First-principles data

| crystal | symmetry | case | theory | remark | result |
|---|---|---|---|---|---|
| MnFeNi(110) slab | Pmmm, orthorhombic | 6.0 Å film | MEAM (force field) | - | surface formation energy 1.71 J/m^2 |
| ordered W0.75Mo0.25Si2 | Pmmm, orthorhombic | In at the Si position (In_{Si}) (next to 5 Si and 5 W), 1 in 16 | PBE | - | D(E) averaged from about 0.4 eV below to about 0.4 eV above E_F 0.195 states/eV per atom |
| Cs2GeCS | P-6m2 | - | PET-OMAD-S (machine-learned potential) | without LO-TO splitting | maximum zone-center phonon frequency (no LO-TO splitting) 546 1/cm |
| baddeleyite-type TaNO(001) slab | - | 10.3 Å film | HSE06@PBE | - | E_vac − E_VBM 7.67 eV |